{"compound": "ordered In0.5Ga0.5Sb", "space_group": "P3m1, no. 156", "method": "DFT-LDA", "bulk modulus [GPa]": 50}